r2SCAN+SOC run on tetragonal AgAl₃Y₄(1 1 0) (P4/mmm), 7.5 Å film finished: workfunction = 3.59 eV